Calculated properties

r²SCAN gives Zr transport along the coincidence interface of Rh(111) with SiO₂(0001) (α-quartz, O-terminated) (periodic interface cell with 13:4 surface cells, 13.9° between the lattices, SiO₂ strain -1.5% × -1.5%) (remark: this method missed its lab check; an idealized interface; metastable, as the host can rebuild around the defect) a migration energy of the substitutional zirconium–rhodium vacancy complex along [1̄01] of 2.13 eV, a migration energy of the substitutional zirconium–rhodium vacancy complex along [12̄1] of 2.13 eV, an activation energy for migration of the Zr interstitial or interstitialcy along [1̄01] of 2.01 eV and an activation energy for migration of the Zr interstitial or interstitialcy along [12̄1] of 2.01 eV.